Simulation summary

Crystal	Method	Remark	Log10 of the rate constant in cm³ molecule⁻¹ s⁻¹ (100 °C, high-pressure limit)	Log10 of the rate constant in cm³ molecule⁻¹ s⁻¹ (200 °C, high-pressure limit)	Log10 of the rate constant in cm³ molecule⁻¹ s⁻¹ (300 °C, high-pressure limit)	Log10 of the rate constant in cm³ molecule⁻¹ s⁻¹ (400 °C, high-pressure limit)
the gas-phase insertion AlCl3 + GeH2 → Al(GeH2Cl)Cl2	transition-state theory with Eckart tunneling on CCSD(T)//ωB97X-D3(BJ)	the same calculation in ωB97M-V missed its lab check on rates; in ωB97M-V at 300 °C it's limited by collisions, so only an upper bound; overstated, as the saddle lies below the reactants; may be far slower at low pressure; its basis overbinds saddles with such heavy atoms, so the barrier is probably too low	-9.5	-9.4	-9.4	-9.4
silylation channel of the gas-phase BBr3 + SiHCl3 reaction leading to BBr2SiCl3 + HBr	transition-state theory with Eckart tunneling on PBE0-D3(BJ)//ωB97X-D3(BJ)	not checked against measurements	-33.5	-29.6	-27.0	-25.2
exchange reaction NbI5(g) + SiCl4(g) → NbClI4(g) + SiCl3I(g)	transition-state theory with Eckart tunneling on PW6B95-D3(BJ)//ωB97X-D3(BJ)	not checked against measurements	-27.3	-24.8	-23.2	-22.0
exchange reaction Al(CH3)2Cl(g) + SiCl(CH3)3(g) → Al(CH3)Cl2(g) + Si(CH3)4(g)	transition-state theory with Eckart tunneling on ωB97M-V//ωB97X-D3(BJ)	not checked against measurements	-27.6	-25.1	-23.4	-22.2
gas-phase protolysis Ta((CH3)3CN)(N(CH3)2)3 + (CH3)3CNH2 → Ta((CH3)3CNH)((CH3)3CN)(N(CH3)2)2 + HN(CH3)2	transition-state theory with Eckart tunneling on PBE0-D3(BJ)//ωB97X-D3(BJ)	the same calculation in ωB97M-V missed its lab check on rates	-17.5	-17.3	-17.1	-16.9
the gas-phase protolysis SiH2I2 + CH3SH → SiHI2SCH3 + H2	transition-state theory with Eckart tunneling on r²SCAN-D4//ωB97X-D3(BJ)	the same calculation in ωB97M-V missed its lab check on rates	-34.3	-30.3	-27.6	-25.6
protolytic elimination of HN(CH3)2 from SiH3N(CH3)2 + CH3CH(CH3)OH to form SiH3OCH(CH3)2 in the gas phase	transition-state theory with Eckart tunneling on r²SCAN-D4//ωB97X-D3(BJ)	the same calculation in ωB97M-V missed its lab check on rates	-21.4	-20.3	-19.6	-19.0
gas-phase protonolysis CpRh(C2H4)2 + HBr → Rh(C2H4)2Br + CpH	transition-state theory with Eckart tunneling on ωB97M-V//ωB97X-D3(BJ)	this method missed its lab check on rates	-25.7	-23.2	-21.5	-20.4
gas-phase ligand exchange Ti(N(CH3)2)3Cp + Zn(C2H5)2 → Ti(N(CH3)2)2(C2H5)Cp + Zn(N(CH3)2)(C2H5)	transition-state theory with Eckart tunneling on PBE0-D3(BJ)//ωB97X-D3(BJ)	not checked against measurements; part of the path wasn't followed, so the barrier may be higher	-28.8	-26.5	-24.9	-23.7
protolytic elimination of CH4 from B(CH3)3 + CH3SH to form B(CH3)2(SCH3) in the gas phase	transition-state theory with Eckart tunneling on r²SCAN-D4//ωB97X-D3(BJ)	the same calculation in ωB97M-V missed its lab check on rates	-24.6	-22.5	-21.1	-20.0
homogeneous gas reaction Al(CH3)3 + CF3 → Al(CH2)(CH3)2 + CHF3 (abstraction route)	transition-state theory with Eckart tunneling on PBE0-D3(BJ)//ωB97X-D3(BJ)	-	-17.0	-16.5	-16.1	-15.8
the gas-phase ligand exchange WBr5 + SiH2I2 → WBr4I + SiH2BrI	transition-state theory with Eckart tunneling on r²SCAN-D4//ωB97X-D3(BJ)	not checked against measurements; strong spin-orbit coupling is left out	-24.9	-23.1	-21.9	-21.0